{"formula": "anti-CdI2-type Ti2O", "sg": "P-3m1", "case": "N atom occupying an O lattice site, 11.1% N", "xc": "HISS", "average DOS within approximately ±0.4 eV of the Fermi level [states/eV per atom]": 0.216}
{"formula": "Mg6Ag2Ga", "sg": "P-3m1", "case": "neutral Ag-on-Mg antisite (next to 4 Ag, 3 Ga and 7 Mg), 36-atom cell, from the pure elements", "xc": "LDA", "remark": "doubtful: it includes the strain energy of another functional's geometry", "defect formation energy [eV]": 0.18}
{"formula": "Cu3Al", "sg": "Pmmn", "case": "Bi substituting for Al, 1 in 8", "xc": "HSE06", "average DOS within approximately ±0.4 eV of the Fermi level [states/eV per atom]": 0.252}
{"formula": "NbCrSi", "sg": "P-62m", "case": "(10-10) surface, 17.1 Å film", "xc": "SevenNet-l3i5 (machine-learned potential)", "specific surface energy [J m-2]": 2.36}
{"formula": "orthorhombic TaNbCo2P2", "sg": "Pmn21", "xc": "r2SCAN", "volume per atom [Å³ per atom]": 12.5}
{"formula": "tetragonal Nb3Ag2", "sg": "I4/mmm", "case": "(110) surface plane, 4.7 Å film", "xc": "r2SCAN", "average DOS within approximately ±0.2 eV of the Fermi level [states/eV per atom]": 0.810}
{"formula": "monoclinic HfV3O8", "sg": "Cm", "case": "neutral vanadium vacancy (site 1 of 3), 36-atom cell", "xc": "r2SCAN", "average DOS within approximately ±0.4 eV of the Fermi level [states/eV per atom]": 0.093, "spin polarisation near the Fermi level [%]": 78.73, "total spin moment ms of the cell [μ_B]": 4, "maximum site-projected spin moment [μ_B]": 0.845}
{"formula": "ScAgTe2", "sg": "P-421m", "case": "(001) surface, 4.6 Å film", "xc": "PBEsol", "specific surface energy [J m-2]": 0.18}
{"formula": "orthorhombic Co7Ge", "sg": "Pmm2", "case": "neutral Co vacancy (site 1 of 5), 32-atom cell, Ge-rich", "xc": "r2SCAN", "defect formation energy [eV]": 1.87}
{"formula": "TiMnRhGe", "case": "(110)-oriented film, about 13 Å thick, with Sn for the outermost Ge", "xc": "PBEsol", "average nearest-neighbor distance [Å]": 2.539, "vertical distance between the top and bottom atoms [Å]": 11.37, "nearest-neighbour separation between a substitutional atom and the host film [Å]": 2.605}
{"formula": "orthorhombic Mg4La2PtAg", "sg": "Amm2", "case": "(110) surface plane, 7.8 Å film", "xc": "HSEsol", "calculated E_gap [eV]": 0.00}
{"formula": "monoclinic CaSb3", "sg": "C2/m", "case": "neutral Ca antisite on the Sb site (3-fold site), 32-atom cell, Sb-rich", "xc": "HSE06", "remark": "doubtful: it includes the strain energy of another functional's geometry", "defect formation energy [eV]": 1.16}
{"formula": "tetragonal FePd8", "sg": "I4/mmm", "case": "neutral Pd vacancy (next to 1 Fe and 11 Pd), 27-atom cell", "xc": "HSE06", "remark": "doubtful", "total spin moment ms of the cell [μ_B]": 18.85}
{"formula": "orthorhombic Y3InS", "sg": "Cmcm", "case": "P atom occupying a S lattice site, 1 in 6", "xc": "r²SCAN+SOC", "average DOS within approximately ±0.4 eV of the Fermi level [states/eV per atom]": 0.691}
{"formula": "tetragonal La2Rh2Pd", "sg": "P4/mbm", "xc": "SevenNet-l3i5 (machine-learned potential)", "ΔEf [eV atom⁻¹]": -0.72}
{"formula": "tetragonal La2ScGe2", "sg": "P4/mbm", "xc": "HSE06", "average DOS within approximately ±0.4 eV of the Fermi level [states/eV per atom]": 0.542}
{"formula": "monoclinic NbMoGe4", "sg": "C2/m", "xc": "rev-vdW-DF2", "remark": "doubtful: it includes the strain energy of another functional's geometry", "ΔEf [eV atom⁻¹]": -0.24}
{"formula": "monoclinic SnSi2", "sg": "P2/m", "case": "N atom occupying a Si lattice site (site 2 of 4), 1 in 16", "xc": "LDA", "remark": "doubtful: the moment doesn't fit the electron count, so bands are partly filled on this k-mesh", "calculated occupied-unoccupied gap [eV]": 0.000}
{"formula": "CoPt2Al4", "sg": "R-3m", "xc": "HSE06", "average DOS within approximately ±0.4 eV of the Fermi level [states/eV per atom]": 0.136}
{"formula": "HfTi4C5", "sg": "I4/mmm", "xc": "PET-MAD-S 1.6 (machine-learned potential)", "remark": "without LO-TO splitting", "highest-frequency Γ mode without LO–TO splitting [cm^-1]": 654}
{"formula": "monoclinic LiCu2TaSe2S2", "sg": "P2", "xc": "HSE06", "remark": "doubtful", "directionally averaged hole effective mass (harmonic mean) [m₀]": 0.823}
{"formula": "rhombohedral Fr3K2AgP2", "sg": "R-3m", "xc": "r2SCAN", "arithmetic mean of the Voigt and Reuss shear moduli [GPa]": 8.54, "E_VRH [GPa]": 22.32, "C11 [GPa]": 31.47, "C12 [GPa]": 13.51, "C13 [GPa]": 9.73, "C33 [GPa]": 45.16}
{"formula": "orthorhombic Mg2YPd", "sg": "Cmcm", "case": "Cu atom occupying a Pd lattice site, 1 in 6", "xc": "r2SCAN", "average DOS within approximately ±0.4 eV of the Fermi level [states/eV per atom]": 0.531}
{"formula": "tetragonal ThCl4", "sg": "I41/a", "xc": "HISS", "calculated lowest direct bandgap [eV]": 6.204}